Simulation summary

[r2SCAN] monoclinic Gd2GeO5 (space group #14), neutral V_Gd, 4e (0.03, 0.13, 0.23), Gd-rich environment: formation energy E_f = 13.11 eV
[HSE06] rhombohedral Y6TeO12 (space group #148), Y_i: charge-state transition level (+/3+) referenced to the VBM = 2.43 eV, charge-state transition level (+/3+) under the CBM = 2.32 eV
[HSE06] monoclinic TiSnO3(011) slab (space group #11), Sn termination above O, from the bulk band edges: electron affinity = 2.78 eV
[DD-RSH-CAM] rhombohedral Na3Sn2ClF6 (space group #167), V_F: charge-state transition level (0/+) referenced to the VBM = 4.44 eV, charge-state transition level (0/+) under the CBM = 1.40 eV, charge-state transition level (-/0) referenced to the VBM = 4.75 eV, charge-state transition level (-/0) under the CBM = 1.09 eV
[HSE06] diamond cubic silicon, Li_i–V_Si: binding energy (isolated defects minus complex) for Fermi energy at the valence band edge = 0.26 eV
[HSE06] α-quartz SiO2 (space group P3221), Zr on Si's site next to a vacancy of O (remark: Zr_Si–v_O(+2) may not be converged): charge-state transition level (0/2+) referenced to the VBM = 3.29 eV, charge-state transition level (0/2+) under the CBM = 4.49 eV
[r2SCAN] cubic BaPtGa(111) slab (space group #198), Pt termination above 3 Ga: work function = 3.60 eV
[r2SCAN] rhombohedral Sr6Rh5O15 (space group #155): calculated minimum vertical gap between the valence and conduction bands = 0.30 eV
[r²SCAN with HSE06 band edges] Ba2InTaO6 (space group Fm-3m), Co on Ta's site: FWHM at 300 K of the luminescence from hole capture by a centre of charge -3 = 0.57 eV
[r²SCAN+rVV10 with HSE06 band edges] monoclinic GeSi2As3 (space group #12), V_Si, on the 4i (0.26, 0, 0.71) site (remark: further charges may be stable): luminescence band width at 300 K for capture of an electron by the defect with charge 0 = 0.20 eV
[r²SCAN with HSE06 band edges] cubic Rb2PdF6 (space group #225), Li_i (remark: further charges may be stable; Its formation energy is below zero at every Fermi level, so either the crystal takes up this defect in bulk, or a competing phase that would limit it isn't listed): ZPL energy for hole capture by the 0 charge state = 2.38 eV, reorganisation energy λ for hole capture by a centre of charge 0 = 1.43 eV, average phonon energy ⟨ħω⟩ for hole trapping at a defect of charge 0 = 43 meV, HR factor S, lower limit (h⁺ capture, charge state 0) = 32.9, ΔE_b (classical, nonradiative hole capture, q = 0) = 0.16 eV, PL band maximum ħω_max for radiative capture of a VBM hole in charge state 0 = 0.95 eV
[HSE06] zinc-blende ZnSe (space group F-43m), Cl on Se's site next to Cl on Se's site: metastable charge-state transition level (+/2+) referenced to the VBM = 2.37 eV, metastable charge-state transition level (+/2+) under the CBM = 0.05 eV